Simulation summary

Task: estimate the a photodiode's simulation (drift-diffusion from r2SCAN and HSE06, with an input set by hand) result for Ge3Si (P3m1) (wavelength: 940, thickness: 600, diameter: 5, bias: 1.2, gap: HSE06, bands: hse06, shift: 0.2) (remark: with an input set by hand).
Answer: bandwidth (BW) as a photodiode 160.24 GHz, photodiode quantum efficiency (QE) at 940 nm 25 %, bandwidth × quantum efficiency 40.46 GHz and J$_{sat}$ 71374.1 A/cm²

Task: estimate the a photodiode's simulation (drift-diffusion, with HSE06's gap and AMSET on r2SCAN's bands) result for monoclinic K$_{2}$O$_{3}$Sn$_{2}$ (C2/m, no. 12).
Answer: bandwidth (BW) as a photodiode 22.62 GHz, bandwidth × quantum efficiency 20.69 GHz, J$_{sat}$ 4011.7 A/cm² and photodiode quantum efficiency (QE) at 580 nm 91 %

Q: What does a photodiode's simulation (drift-diffusion, with HSE06's gap and AMSET on r2SCAN's bands) give for Ca2ScIn2GaO8 (Pmc21) (wavelength: 193, thickness: 2000, diameter: 80, bias: 5, gap: HSE06, bands: semilocal)?
A: The bandwidth (BW) as a photodiode is 6.18 GHz, the photodiode quantum efficiency (QE) at 193 nm is 100 %, the bandwidth × quantum efficiency is 6.18 GHz and the J$_{sat}$ is 771.6 A/cm².

Task: estimate the a photodiode's simulation (drift-diffusion, with HSE06's gap and carriers and r2SCAN+rVV10's spectrum) result for orthorhombic As$_{2}$In$_{3}$P (Cmc2$_{1}$, no. 36) (wavelength: 850, thickness: 1500, diameter: 30, bias: 3, gap: HSE06, bands: hse06).
Answer: bandwidth (BW) as a photodiode 35.02 GHz, photodiode quantum efficiency (QE) at 850 nm 100 %, bandwidth × quantum efficiency 34.91 GHz and J$_{sat}$ 4287.6 A/cm²

Q: What does a photodiode's simulation (drift-diffusion, with HSE06's gap and AMSET on r2SCAN's bands) give for triclinic Bi$_{6}$O$_{24}$PaSbSr$_{8}$ (P$\bar{1}$, no. 2) (wavelength: 580, thickness: 600, diameter: 10, bias: 0.5, gap: HSE06, bands: semilocal)?
A: The bandwidth (BW) as a photodiode is 10.40 GHz, the photodiode quantum efficiency (QE) at 580 nm is 100 %, the bandwidth × quantum efficiency is 10.39 GHz and the J$_{sat}$ is 2578.1 A/cm².

Q: What does a photodiode's simulation (drift-diffusion, with HSE06's gap and AMSET on r2SCAN's bands) give for orpiment (diarsenic trisulfide)?
A: The bandwidth (BW) as a photodiode is 3.11 GHz, the bandwidth × quantum efficiency is 3.11 GHz, the J$_{sat}$ is 245.4 A/cm² and the photodiode quantum efficiency (QE) at 266 nm is 100 %.

Q: What does a photodiode's simulation (drift-diffusion, with HSE06's gap and AMSET on r2SCAN's bands) give for CdZn2Ge3As2P4 (Fdd2)?
A: The bandwidth (BW) as a photodiode is 29.25 GHz, the bandwidth × quantum efficiency is 28.99 GHz, the J$_{sat}$ is 4164.7 A/cm² and the photodiode quantum efficiency (QE) at 670 nm is 99 %.

Task: estimate the a photodiode's simulation (drift-diffusion, with HSE06's gap and carriers and r2SCAN's spectrum) result for rhombohedral Ge$_{4}$MgS$_{2}$ (R$\bar{3}$m, no. 166) (wavelength: 850, thickness: 1500, diameter: 30, bias: 3, gap: HSE06, bands: hse06).
Answer: bandwidth (BW) as a photodiode 30.89 GHz, photodiode quantum efficiency (QE) at 850 nm 94 %, bandwidth × quantum efficiency 29.18 GHz and J$_{sat}$ 3650.8 A/cm²

Task: estimate the a photodiode's simulation (drift-diffusion, with HSE06's gap and AMSET on r2SCAN's bands) result for CaMgSnO4 (P21/c) (wavelength: 193, thickness: 2000, diameter: 80, bias: 5, gap: HSE06, bands: semilocal).
Answer: bandwidth (BW) as a photodiode 6.42 GHz, photodiode quantum efficiency (QE) at 193 nm 100 %, bandwidth × quantum efficiency 6.42 GHz and J$_{sat}$ 643.8 A/cm²

Q: What does a photodiode's simulation (drift-diffusion, with HSE06's gap and AMSET on r2SCAN's bands) give for rhombohedral Al$_{10}$C$_{10}$Ca$_{4}$Mg (R3m, no. 160)?
A: The bandwidth (BW) as a photodiode is 20.08 GHz, the bandwidth × quantum efficiency is 20.06 GHz, the J$_{sat}$ is 3195.1 A/cm² and the photodiode quantum efficiency (QE) at 405 nm is 100 %.

Q: What does a photodiode's simulation (drift-diffusion, with HSE06's gap and AMSET on r2SCAN's bands) give for monoclinic Y2O3 (C2/m) (wavelength: 193, thickness: 2000, diameter: 50, bias: 3, gap: HSE06, bands: semilocal)?
A: The bandwidth (BW) as a photodiode is 1.12 GHz, the photodiode quantum efficiency (QE) at 193 nm is 100 %, the bandwidth × quantum efficiency is 1.12 GHz and the J$_{sat}$ is 200.8 A/cm².

Task: estimate the a photodiode's simulation (drift-diffusion, with HSE06's gap and AMSET on r2SCAN's bands) result for trigonal zirconium tungstate (ZrW$_{2}$O$_{8}$) (P$\bar{3}$m1, no. 164) (wavelength: 193, thickness: 1200, diameter: 40, bias: 3, gap: HSE06, bands: semilocal).
Answer: bandwidth (BW) as a photodiode 6.46 GHz, photodiode quantum efficiency (QE) at 193 nm 100 %, bandwidth × quantum efficiency 6.46 GHz and J$_{sat}$ 649.1 A/cm²

Q: What does a photodiode's simulation (drift-diffusion from r2SCAN and HSE06, with an input set by hand) give for rhombohedral Ge$_{2}$N$_{4}$Sn (R$\bar{3}$m, no. 166) (wavelength: 355, thickness: 2000, diameter: 50, bias: 3, gap: HSE06, bands: semilocal, electron mobility: 294) (remark: with an input set by hand)?
A: The bandwidth (BW) as a photodiode is 10.02 GHz, the photodiode quantum efficiency (QE) at 355 nm is 98 %, the bandwidth × quantum efficiency is 9.82 GHz and the J$_{sat}$ is 968.9 A/cm².

Task: estimate the a photodiode's simulation (drift-diffusion, with HSE06's gap and carriers and r2SCAN's spectrum) result for rhombohedral Al$_{3}$BiIn$_{2}$Sb$_{4}$ (R3m, no. 160) (wavelength: 980, thickness: 1000, diameter: 20, bias: 1, gap: HSE06, bands: hse06).
Answer: bandwidth (BW) as a photodiode 41.08 GHz, photodiode quantum efficiency (QE) at 980 nm 78 %, bandwidth × quantum efficiency 32.18 GHz and J$_{sat}$ 3620.4 A/cm²

Q: What does a photodiode's simulation (drift-diffusion, with HSE06's gap and AMSET on r2SCAN's bands) give for orthorhombic InO$_{7}$SbY$_{2}$ (Imma, no. 74) (wavelength: 248, thickness: 2000, diameter: 50, bias: 3, gap: HSE06, bands: semilocal)?
A: The bandwidth (BW) as a photodiode is 3.15 GHz, the photodiode quantum efficiency (QE) at 248 nm is 97 %, the bandwidth × quantum efficiency is 3.06 GHz and the J$_{sat}$ is 712.2 A/cm².

Task: estimate the a photodiode's simulation (drift-diffusion, with G0W0's gap and AMSET on r2SCAN's bands) result for Ruddlesden–Popper O$_{7}$Sn$_{2}$Sr$_{3}$ (Cmc2$_{1}$, no. 36) (wavelength: 193, thickness: 2000, diameter: 80, bias: 5, gap: G0W0, bands: semilocal).
Answer: bandwidth (BW) as a photodiode 3.96 GHz, photodiode quantum efficiency (QE) at 193 nm 100 %, bandwidth × quantum efficiency 3.96 GHz and J$_{sat}$ 478.0 A/cm²